CuCl2, sheet, -1.5% uniaxial strain in its plane, at right angles to a shortest lattice vector; PBEsol+U (remark: doubtful: it relaxed to a cell whose proportions differ from the given one's by over 8%); EA: 6.05 eV
ZrS2, sheet; PBE; EA: 5.26 eV
tin(IV) selenide, freestanding sheet; PBEsol; EA: 5.26 eV
TiSeTe, sheet; r²SCAN (remark: doubtful); EA: 5.11 eV
NiCl2, sheet, +2.4% biaxial strain in its plane; r²SCAN; EA: 5.07 eV
GST124, freestanding sheet; HSE06 (remark: doubtful); EA: 4.01 eV
SSeTi, freestanding sheet, lattice fixed to that of SnSSe; MS2 (remark: doubtful); EA: 5.38 eV
CoCl2, sheet; HSE06; EA: 3.97 eV